First-principles data

r2SCAN+rVV10 with PBEsol's Born charges and ε∞ predicts that rutile TiO2 with 1 Lu for Ti and 1 F for O in 8 formula units (lowest arrangement found, stress-free, space group Imm2, the ideal rutile cell's axes a ≤ b, single domain at 0 K and fixed strain) (remark: this method missed its lab check; undoped rutile TiO2 comes out much too soft) has a smallest principal static dielectric constant ε_s,min of 67.4, a second-largest eigenvalue of the total (electronic + ionic) dielectric tensor of 81.7 and a largest principal component of the total (electronic + ionic) static dielectric tensor of 122.
LDA predicts that perovskite BaTiO3 ((001) film clamped to the lattice of SrMoO3, space group Cm, pseudocubic axes a ≤ b, single domain at 0 K and fixed strain) (remark: the same calculation in r2SCAN+rVV10 missed its lab check; the cell is polar, so this may be a frozen ferroelectric's response) has a smallest principal static dielectric constant ε_s,min of 39.0, a second-largest eigenvalue of the total (electronic + ionic) dielectric tensor of 387 and a largest principal component of the total (electronic + ionic) static dielectric tensor of 540.
LDA predicts that Al-substituted rutile TiO2 (8-f.u. supercell, 2 Al_Ti, 1 oxygen vacancy) (single-domain (101) film held at -1% biaxial strain, 0 K, fixed cell, most favorable configuration found, space group P1, ideal rutile coordinate system) (remark: the same calculation in r2SCAN+rVV10 missed its lab check; undoped rutile TiO2 comes out much too soft) has a smallest principal static dielectric constant ε_s,min of 27.2, a second-largest eigenvalue of the total (electronic + ionic) dielectric tensor of 37.6 and a largest principal component of the total (electronic + ionic) static dielectric tensor of 63.5.
r2SCAN+rVV10 with PBEsol's Born charges and ε∞ gives rutile TiO2 with 1 Al for Ti and 1 interstitial H in 8 formula units (lowest arrangement found, (110) film at 0% biaxial strain, space group P1, the ideal rutile cell's axes a ≤ b, single domain at 0 K and fixed strain) (remark: this method missed its lab check; the cell is polar, so this may be a frozen ferroelectric's response; undoped rutile TiO2 comes out much too soft) a smallest principal static dielectric constant ε_s,min of 71.4, a second-largest eigenvalue of the total (electronic + ionic) dielectric tensor of 89.0 and a largest principal component of the total (electronic + ionic) static dielectric tensor of 131.
r2SCAN+rVV10 with PBEsol's Born charges and ε∞ gives Sn-alloyed anatase TiO2 with 1 Sn on the Ti sublattice per 8 formula units ((001) film at +2% biaxial strain, space group P2, the ideal anatase cell's axes a ≤ b, single domain at 0 K and fixed strain) (remark: this method missed its lab check; functionals disagree on whether it's polar) a smallest principal static dielectric constant ε_s,min of 25.0, a second-largest eigenvalue of the total (electronic + ionic) dielectric tensor of 114 and a largest principal component of the total (electronic + ionic) static dielectric tensor of 119.
PBEsol gives the Sr2ZrO4 member of the Ruddlesden-Popper homologous series ((001) film at -2% biaxial strain, space group Pbca, the ideal Ruddlesden-Popper cell's axes a ≤ b, single domain at 0 K and fixed strain) (remark: not checked against measurements) a smallest principal static dielectric constant ε_s,min of 15.1, a second-largest eigenvalue of the total (electronic + ionic) dielectric tensor of 24.6 and a largest principal component of the total (electronic + ionic) static dielectric tensor of 34.9.
r2SCAN+rVV10 with PBEsol's Born charges and ε∞ predicts that rutile-phase TiO2 containing 1 Zn and 2 Ta in place of Ti atoms per 8 formula units (minimum-energy arrangement among those tried, cell and ions relaxed to zero stress, Imm2, a ≤ b along the undistorted rutile axes, single-domain state, fixed cell, 0 K) (remark: this method missed its lab check; functionals disagree on whether it's polar; the cell is polar, so this may be a frozen ferroelectric's response; undoped rutile TiO2 comes out much too soft) has a smallest principal static dielectric constant ε_s,min of 142, a second-largest eigenvalue of the total (electronic + ionic) dielectric tensor of 163 and a largest principal component of the total (electronic + ionic) static dielectric tensor of 241.
PBEsol gives the perovskite phase of NdInO3 (space group Pnma, unstressed, pseudo-cubic axes ordered a ≤ b ≤ c, fixed-strain monodomain response at 0 K) a smallest principal static dielectric constant ε_s,min of 18.9, a second-largest eigenvalue of the total (electronic + ionic) dielectric tensor of 21.9 and a largest principal component of the total (electronic + ionic) static dielectric tensor of 26.2.
r2SCAN+rVV10 with PBEsol's Born charges and ε∞ predicts that an anatase TiO2/ZrO2 (100) superlattice (1 and 1 cation planes in turn, stress-free, space group P21/m, the ideal anatase cell's axes, single domain at 0 K and fixed strain) (remark: this method missed its lab check) has a smallest principal static dielectric constant ε_s,min of 12.9, a second-largest eigenvalue of the total (electronic + ionic) dielectric tensor of 28.0 and a largest principal component of the total (electronic + ionic) static dielectric tensor of 38.5.
PBEsol gives (Gd, Ta) co-doped anatase TiO2 (1 Gd_Ti + 1 Ta_Ti in 8 f.u.) (stress-free P1 cell, most stable atomic arrangement found, axes from the ideal anatase lattice (a ≤ b), evaluated for a single domain at 0 K with strain clamped) (remark: the same calculation in r2SCAN+rVV10 missed its lab check; the cell is polar, so this may be a frozen ferroelectric's response) a smallest principal static dielectric constant ε_s,min of 22.9, a second-largest eigenvalue of the total (electronic + ionic) dielectric tensor of 55.5 and a largest principal component of the total (electronic + ionic) static dielectric tensor of 58.0.
r2SCAN+rVV10 with PBEsol's Born charges and ε∞ predicts that La-substituted rutile TiO2 (16-f.u. supercell, 2 La_Ti, 1 oxygen vacancy) (most stable configuration found, fully relaxed cell, P1 symmetry, parent rutile axes a ≤ b, monodomain response at 0 K and fixed strain) (remark: this method missed its lab check; the rutile cell is partly reconstructed; the rutile cell can't hold a distortion that may lower it; undoped rutile TiO2 comes out much too soft) has a smallest principal static dielectric constant ε_s,min of 35.8, a second-largest eigenvalue of the total (electronic + ionic) dielectric tensor of 71.6 and a largest principal component of the total (electronic + ionic) static dielectric tensor of 81.1.
PBEsol gives the perovskite phase of CaHfO3 (0% biaxially strained (110) film, P-1 structure, pseudo-cubic axes a ≤ b, single-domain fixed-strain response at 0 K) (remark: not checked against measurements) a smallest principal static dielectric constant ε_s,min of 25.0, a second-largest eigenvalue of the total (electronic + ionic) dielectric tensor of 26.9 and a largest principal component of the total (electronic + ionic) static dielectric tensor of 45.7.